YZrI6 in P2/m
functional: r2SCAN+rVV10
formation energy per atom: -1.34 eV per atom